DFT results

With PW91, we obtain for Fe3Pt4Ni5 (Pmmm) a density of states N(E) averaged over approximately E$_F$ ± 0.4 eV of 0.914 states/eV per atom, a spin polarization near the Fermi level of -50.20 % and a max. atomic spin moment m$_s$ of 2.956 μ_B.